First-principles data

At the DLPNO-CCSD(T)/CBS//B3LYP-D4 plus ωB97M-V/SMD solvation level, the aqueous-phase water attack that cleaves the Si-C bond of a low-k carbon-doped oxide model (the SiF3-CH3 cluster) (associative mechanism, in pure water, 4 extra water molecules treated explicitly) (remark: this method missed its lab check) shows a G_rel of the product complex (25 °C, reference: infinitely separated reactants) of -50.7 kJ/mol.